First-principles data

At the DLPNO-CCSD(T)/CBS//B3LYP-D4 plus ωB97M-V/SMD solvation level, the aqueous cleavage of the B-O bond of B(OH)2-OH by H2O2 (keeping its O-O bond) (3 additional explicit water molecules, 1 M etchant, associative mechanism) (remark: this method missed its lab check; the change with temperature is unreliable) shows a log₁₀(k_TST/s⁻¹) per bond (80 °C, [etchant] = 1 M) of 1.1.
According to r2SCAN+rVV10, the etch step (*Si)Si(OH)3 + H2O(g) → *SiH + Si(OH)4(g) (H2O breaking the last Si-Si back bond; once the site has reacted with 2 H2O) on dimerized Si0.5Ge0.5(100)-(2×1) with all dimer atoms singly capped by hydrogen (Si–O = 1.63/1.64/1.65 Å and Si–Si = 2.36 Å at the reacting Si before scission of its 2.36 Å bond, 1.22 nm² supercell) (remark: this method missed its lab check on barriers; one random arrangement of the alloy) has an energy barrier from the adsorbed reactants to the transition state of 1.49 eV and a transition-state energy minus the sum of the isolated reactant energies of 1.00 eV.
At the transition-state theory on optB88-vdW//r2SCAN+rVV10 level, tetrakis(dimethylamido)hafnium adsorbed on a full inhibitor layer of 1,2,4-triazole (bound by triazole → C2H3N3*; 2.7 per nm²), less one molecule per cell, on W (110), bare (in-plane cell area 1.48 nm²) (remark: not checked against measurements; with estimated vibrations) shows an Arrhenius E_a for molecular desorption at 250 °C of 1.89 eV, a decadic logarithm of the molecular desorption rate constant in s⁻¹ at 150 °C of 1.2, a decadic logarithm of the molecular desorption rate constant in s⁻¹ at 250 °C of 5.5 and a decadic logarithm of the molecular desorption rate constant in s⁻¹ at 350 °C of 8.4.
According to ωB97X-D3(BJ), gaseous MoO2F has a molecular dipole moment of 2.05 D.
According to unimolecular rate theory on CCSD(T)//PBE0-D3(BJ), gaseous WOI (10 Pa in 100 Pa of N2) (remark: the same calculation in ωB97M-V missed its lab check on main-group rates; spin-orbit coupling is treated only roughly; a ground state's spin is unsure) has a lg(k_upper / s⁻¹) at 100 °C, one-step unimolecular decomposition, sum over channels of -30.9, a lg(k_upper / s⁻¹) at 200 °C, one-step unimolecular decomposition, sum over channels of -22.4, a lg(k_upper / s⁻¹) at 300 °C, one-step unimolecular decomposition, sum over channels of -16.9 and a lg(k_upper / s⁻¹) at 400 °C, one-step unimolecular decomposition, sum over channels of -13.1.
At the r²SCAN level, amorphous Ni60Nb40 with one Ni atom replaced by Al (average over sites) (remark: a learned potential made the glass) shows a q_Bader(Al) of 1.19 e, an atomic volume of Al from Bader analysis of 8.7 Å³, a magnetic moment of Al of 0.0 μ_B and a distance from Al to its nearest neighbor of 2.31 Å.
At the RPBE ΔSCF on r2SCAN+rVV10 geometries level, a surface Rh atom (bonded to H and 9 Rh, and to S of the adsorbate; 0.1 Å above the adsorbate-free surface's top heavy atom; one of 2 alike) beside reacted H2S (split into S (on Rh) and 2 × H (on Rh)) on bare (111)-oriented rhodium surface (θ = 1.01 nm⁻²) (remark: other products may be lower) shows a binding energy of the Rh 3d5/2 photoemission line (zero at the Fermi level, calibrated using one measured line) of 307.12 eV and a XPS chemical shift of Rh 3d5/2 from the substrate component of -0.10 eV.
According to GGA-PBEsol, Pca2₁ ZrO2 with 12.5% Sn on the cation sites (at zero stress, one Zr28Sn4O64 SQS realization, spatially uniform switching, roles of polar and spacer layers exchanged) (remark: not checked against measurements; another path to the same state is lower) has a barrier height for polarization switching of 61.7 meV per formula unit.
According to rev-vdW-DF2, the surface reaction N2H4(ads) → 2 NH2(ads) on Ru(0001) with 1.9 preadsorbed acetylacetonate ligands per nm² (1.59 nm² cell, acac: acetylacetonate) (remark: this method missed its lab check on clean surfaces' barriers; any barrier to entering the layer is left out) has an E_a,app (from the gas-phase reactant) of -1.64 eV.
At the PBEsol on rescaled r2SCAN geometries (VASP) level, As occupying the C lattice site at a (4,4)-type quadruple Shockley fault lying in the (0001) plane of silicon carbide [P63mc, hexagonal] (4H polytype, Zhdanov stacking sequence running towards the silicon face, in the +1 charge state) (remark: not checked against measurements; uncertain by about 0.01 eV from the potential step across the fault) shows an energy change on moving the guest from a bulk cubic site on its lower-energy side of the polar fault to the site nearest the fault plane (negative if bound) of 0.135 eV and an energy change on moving the guest from a bulk cubic site on its lower-energy side of the polar fault to the lowest-energy site near the fault (negative if bound) of 0.113 eV.
At the ωB97M-V//ωB97X-D3(BJ) level, gaseous AlH2Cl (name: chlorodihydridoaluminium) shows a hydrogen 1s content of the orbital vacated by vertical electron removal of 48 %, a chlorine 3p content of the orbital vacated by vertical electron removal of 42 %, an aluminum 3p content of the orbital vacated by vertical electron removal of 8 % and a root-mean-square (RMS) radius of the orbital from which the electron is removed in vertical ionization of 2.0 Å.
At the PBEsol + Boltzmann transport with a constant mean free path level, Ta3S2 [Aem2] (r2SCAN structure, axes c < a < b) (remark: the same calculation in r2SCAN missed its lab check; its Fermi surface is small, so slight doping could change this greatly; so anisotropic that a polycrystal's value can lie far from the mean) shows an ordinary low-field Hall coefficient R_H for B ∥ a at 295 K (negative for electrons) of 214 ×10⁻¹⁰ m³/C, a weak-field ordinary Hall coefficient at 295 K with the magnetic field along the b axis of 12.2 ×10⁻¹⁰ m³/C, an ordinary Hall coefficient R_0 in the low-field limit (T = 295 K, H ∥ c, negative for electrons) of -168 ×10⁻¹⁰ m³/C and a directionally averaged low-field Hall coefficient R_0 at T = 295 K of 19.3 ×10⁻¹⁰ m³/C.
According to GGA-PBEsol, randomly located aluminum vacancy defects (V_Al) in ruthenium aluminide [Pm-3m, cubic] (11.8 defects per 100 lattice sites, i.e. 24% of the Al sublattice) has a d_min(Al–Al) of 2.66 Å, a shortest Al–Ru distance of 2.40 Å and a d_min(Ru–Ru) of 2.26 Å.
According to transition-state theory on rev-vdW-DF2//r2SCAN+rVV10 (no better than guessing on published processes), the initial uptake of RuO4 after the inhibitor ethanol (100 Pa; a layer with a one-molecule gap in each cell wherever it stays) on bare TiN(100) vs. a-SiO2, σ(OH) = 4.1 nm⁻² (under 10 Pa of precursor) (remark: this method missed its lab check on sticking probabilities; first steps on ideal surfaces, not a film's selectivity; one patch of a glass that a learned potential made; the limits are for a further step that takes 1 s or no time; the slab has a lower form; this approach missed its lab check on selectivity; uptake on TiN(100) is rough) has a lower bound on log10 of the TiN(100):SiO2 uptake-rate ratio at 150 °C of 12.2, a lower bound on log10 of the TiN(100):SiO2 uptake-rate ratio at 250 °C of 10.7, a lower bound on log10 of the TiN(100):SiO2 uptake-rate ratio at 350 °C of 9.6, an upper estimate of the log10 relative uptake rate, TiN (100) versus SiO2, at 150 °C of 24.7, an upper estimate of the log10 relative uptake rate, TiN (100) versus SiO2, at 250 °C of 23.1 and an upper estimate of the log10 relative uptake rate, TiN (100) versus SiO2, at 350 °C of 21.9.
At the B2GP-PLYP-D3(BJ)//ωB97X-D3(BJ) level, the gas-phase ion-pair formation e⁻ + SnMe3(SiCl3) → SnMe3⁺ + SiCl3⁻ + e⁻ (remark: not checked against measurements) shows a minimum energy thermochemically required for the reaction at 0 K of 6.52 eV.
According to optB88-vdW//rev-vdW-DF2, the CHC adsorbate layer on the Si termination of ZrSi2(021) (axis convention c < a < b) (slab cell with a surface area of 0.92 nm²) (remark: not checked against measurements) has a mean formation energy per adsorbate at 1.1 per nm², against CH4(g) and H2(g) of 2.69 eV, a mean formation energy per adsorbate at 2.2 per nm², against CH4(g) and H2(g) of 2.70 eV, a mean formation energy per adsorbate at 3.3 per nm², against CH4(g) and H2(g) of 2.71 eV, a mean formation energy per adsorbate at 5.5 per nm², against CH4(g) and H2(g) of 2.87 eV and a mean formation energy per adsorbate at 6.6 per nm², against CH4(g) and H2(g) of 2.89 eV.
At the ωB97X-D3(BJ) level, gaseous Zr(OiPr)4⁺ (doublet, cation of: tetraisopropoxozirconium) shows a q_Hirshfeld(Zr) of 0.86 e, a least positive Hirshfeld charge on one isopropoxo ligand of -0.09 e, a most positive Hirshfeld charge on one isopropoxo ligand of 0.41 e, a Hirshfeld spin density on Zr of 0.01, a lowest Hirshfeld spin population on one isopropoxo ligand of 0.00 and a highest Hirshfeld spin population on one isopropoxo ligand of 0.96.
According to r2SCAN on r2SCAN+rVV10 geometries, a Ta atom (in C8H24N4Ta; bonded to 4 N, and to O of the surface) of the adsorbed product of the step O-H* + Ta(NMe2)5 → O-Ta(NMe2)4* + HNMe2 on α-cristobalite SiO2(101) with 4.9 Q³ silanols/nm² (θ = 0.61 nm⁻²) (remark: the product may have lower forms) has a Bader charge on Ta in the ground state of 2.61 e, a final-state Bader charge of Ta, including the core-hole charge of 2.34 e and a change in adsorbate Bader electron population from the ground state to the core-hole state (overestimates electron transfer) of 0.18.
At the transition-state theory on r2SCAN+rVV10 level, the reaction O-H* + MoO2Cl2 → O-MoO2Cl* + HCl at a full inhibitor layer of acetic acid (bound by AcOH + OH* → C2H3O2* + H2O; 3.9 per nm²), less one molecule per cell, on amorphous Ta2O5 with 4.7 OH/nm² (cell footprint 1.27 nm², gas pressure set to 10 Pa) (remark: not checked against measurements; from a constrained structure, not a true saddle; one patch of a glass that a learned potential made; other bonds change too; the slab has a lower form; with estimated vibrations) shows a log10(k_−1/s⁻¹) for the reverse step at 400 °C of 8.8.
At the HSE level, Cl_i diffusion in cubic gallium arsenide (path: the lowest for long-range travel, charge +1) shows a migration energy barrier of 1.18 eV.
According to r2SCAN+rVV10, atomic H adsorbed on bare tetragonal W2N(001), of the β-Mo2N type (θ = 0.68 nm⁻²) (remark: the surface is metastable, as it has a lower form) has a net atoms-in-molecules (Bader) charge on the adsorbate of -0.43 e, a Φ(with adsorbate) − Φ(without adsorbate) of 0.14 eV and an adsorbate spin magnetic moment from Hirshfeld partitioning (absolute value) of 0.00 μ_B.
At the rev-vdW-DF2 level, a single Ru adatom on bare wurtzite ZnO(10-10) (remark: the same calculation in r2SCAN+rVV10 missed its lab check on metal adatoms; the adatom is metastable, as it's lower once it enters or rearranges the surface; functionals disagree on its spin) shows an E_b of the adatom relative to the free atom (negative = bound) of -2.474 eV.
According to r2SCAN with HSE06 band edges + a polaron self-interaction correction, a substitutional In impurity at the Hf site (InHf) in monoclinic hafnium oxide (remark: a charge may not be stable; such peaks were too low in GaN; this method missed its lab check on levels) has a free-to-bound emission peak (radiative electron capture, initial q = 0) of 3.68 eV.
At the binary-encounter-Bethe (BEB) theory on Hartree-Fock orbitals with an ωB97M-V threshold level, gaseous GeCl2(OEt) (name: dichloro(ethoxo)germanium) (remark: not checked against measurements) shows a total ionization cross section at an incident electron energy of 70 eV of 15.2 Å², a total ionization cross section at an incident electron energy of 100 eV of 14.9 Å², a total ionization cross section at an incident electron energy of 200 eV of 11.8 Å², a total ionization cross section at an incident electron energy of 500 eV of 6.91 Å² and a total ionization cross section at an incident electron energy of 1000 eV of 4.18 Å².